{"formula": "Ge", "sg": "Ia-3", "case": "at 2.5 GPa", "xc": "PBE", "density of states N(E) averaged over approximately E_F ± 0.2 eV [states/eV per atom]": 0.200, "enthalpy with the R-3 phase taken as zero [meV per atom]": 1.110}
{"formula": "Ag2 Li1", "sg": "Fd-3m, no. 227", "xc": "AM05", "density of states N(E) averaged over approximately E_F ± 0.2 eV [states/eV per atom]": 0.315}
{"formula": "C3 W2 Zr1", "sg": "P-3m1, no. 164", "case": "constrained to the Hf2ZrC3 lattice", "xc": "PBE", "density of states N(E) averaged over approximately E_F ± 0.2 eV [states/eV per atom]": 0.556}
{"formula": "Mo1 N2 Nb1", "sg": "P-3m1, no. 164", "case": "under +1.5% shear between [1-100] and [0001]", "xc": "LDA (VWN)", "density of states N(E) averaged over approximately E_F ± 0.2 eV [states/eV per atom]": 0.386}
{"formula": "As2 Ba2 C1 Sc2", "sg": "P-6m2, no. 187", "xc": "PBEsol", "remark": "doubtful", "density of states N(E) averaged over approximately E_F ± 0.2 eV [states/eV per atom]": 0.487}
{"formula": "Hf4 Mn1 Zr3", "sg": "Pmm2, no. 25", "case": "under +1.12% shear between [001] and [010]", "xc": "PBE", "density of states N(E) averaged over approximately E_F ± 0.2 eV [states/eV per atom]": 0.993, "spin polarization around the Fermi energy [%]": 9.58, "largest atomic spin magnetic moment [μ_B]": 3.272, "total energy per atom referenced to zero strain [meV per atom]": 0.270, "tangential stress [GPa]": 0.341}
{"formula": "O6 Re1 W1", "sg": "P4/mmm, no. 123", "case": "external pressure of 12 GPa", "xc": "PBE", "density of states N(E) averaged over approximately E_F ± 0.2 eV [states/eV per atom]": 0.162}
{"formula": "SrHfNi4Si4", "sg": "C2/m", "case": "+3% biaxial strain in the (010) plane", "xc": "PBEsol", "density of states N(E) averaged over approximately E_F ± 0.2 eV [states/eV per atom]": 0.680, "total energy per atom referenced to zero strain [meV per atom]": 18.97, "average of the two in-plane principal stresses (tension taken as positive) [GPa]": 6.645}
{"formula": "potassium hexabromoosmate(IV) (K2OsBr6)", "sg": "Fm-3m, no. 225", "xc": "PBEsol", "density of states N(E) averaged over approximately E_F ± 0.2 eV [states/eV per atom]": 0.520, "spin polarization around the Fermi energy [%]": -95.80, "largest atomic spin magnetic moment [μ_B]": 1.154}
{"formula": "LiIrAl2", "sg": "Fm-3m", "xc": "WC", "density of states N(E) averaged over approximately E_F ± 0.2 eV [states/eV per atom]": 0.388, "average Fermi velocity [10⁵ m/s]": 7.802}
{"formula": "Ag3 Co2 Cu1 Sn2", "sg": "P-4m2, no. 115", "xc": "vdW-DF-cx", "density of states N(E) averaged over approximately E_F ± 0.2 eV [states/eV per atom]": 0.699, "spin polarization around the Fermi energy [%]": -32.15, "largest atomic spin magnetic moment [μ_B]": 0.962}
{"formula": "Ge1 In1 Sb1 Te4", "sg": "I-4m2, no. 119", "case": "external pressure of 8 GPa", "xc": "r2SCAN", "density of states N(E) averaged over approximately E_F ± 0.2 eV [states/eV per atom]": 0.304}
{"formula": "molybdenum diarsenide (MoAs2)", "sg": "I4/mmm, no. 139", "xc": "LDA (VWN)+SOC", "density of states N(E) averaged over approximately E_F ± 0.2 eV [states/eV per atom]": 0.677}
{"formula": "Ni5 Pt1 Si3", "sg": "Amm2, no. 38", "case": "(001) in-plane biaxial strain of +2.4%", "xc": "PBEsol", "density of states N(E) averaged over approximately E_F ± 0.2 eV [states/eV per atom]": 0.261, "total energy per atom referenced to zero strain [meV per atom]": 9.370, "average of the two in-plane principal stresses (tension taken as positive) [GPa]": 5.395}
{"formula": "Al1 Cu2 Ni1", "sg": "Cmmm, no. 65", "xc": "rev-vdW-DF2", "density of states N(E) averaged over approximately E_F ± 0.2 eV [states/eV per atom]": 0.508, "average Fermi velocity [10⁵ m/s]": 4.780}
{"formula": "B1 Sc3 Tl1", "sg": "Pm-3m, no. 221", "case": "external pressure of 6 GPa", "xc": "r2SCAN", "density of states N(E) averaged over approximately E_F ± 0.2 eV [states/eV per atom]": 0.819}
{"formula": "S3 Se1 Zr2", "sg": "R3m, no. 160", "xc": "PBE+D3(BJ)", "remark": "doubtful", "density of states N(E) averaged over approximately E_F ± 0.2 eV [states/eV per atom]": 0.190}
{"formula": "B2 nickel monosilicide", "xc": "PBEsol", "density of states N(E) averaged over approximately E_F ± 0.2 eV [states/eV per atom]": 0.286, "average Fermi velocity [10⁵ m/s]": 6.875, "total energy with respect to the P213 structure [meV per atom]": 120.1}
{"formula": "copper (Cu)", "sg": "Fm-3m, no. 225", "case": "external pressure of 1.5 GPa", "xc": "WC", "density of states N(E) averaged over approximately E_F ± 0.2 eV [states/eV per atom]": 0.297, "average Fermi velocity [10⁵ m/s]": 10.92}
{"formula": "Hg2SSe", "sg": "Amm2", "xc": "PBE", "density of states N(E) averaged over approximately E_F ± 0.2 eV [states/eV per atom]": 0.387, "average Fermi velocity [10⁵ m/s]": 5.328}
{"formula": "MnCo2Ni", "sg": "P4/mmm", "xc": "LDA", "density of states N(E) averaged over approximately E_F ± 0.2 eV [states/eV per atom]": 1.520, "average Fermi velocity [10⁵ m/s]": 2.261, "spin polarization around the Fermi energy [%]": 45.08, "largest atomic spin magnetic moment [μ_B]": 1.904}
{"formula": "RbKRe4As4", "sg": "C2/m", "xc": "LDA", "density of states N(E) averaged over approximately E_F ± 0.2 eV [states/eV per atom]": 0.508}
{"formula": "IrCo5", "sg": "Amm2", "case": "at 3 GPa", "xc": "PBEsol", "density of states N(E) averaged over approximately E_F ± 0.2 eV [states/eV per atom]": 1.106, "spin polarization around the Fermi energy [%]": -21.23, "largest atomic spin magnetic moment [μ_B]": 1.810}
{"formula": "Ag5CuSn2", "sg": "Pmm2", "case": "+0.5% uniaxial strain along [010]", "xc": "PBEsol+D3", "density of states N(E) averaged over approximately E_F ± 0.2 eV [states/eV per atom]": 0.279}